1. LiEuAlF6 in F-43m: r²SCAN+U, with Eu²⁺ and U = 5 eV r2SCAN+U energy of the lowest unoccupied 4f state 14.8 eV, r2SCAN+U energy of the highest occupied 4f state 3.8 eV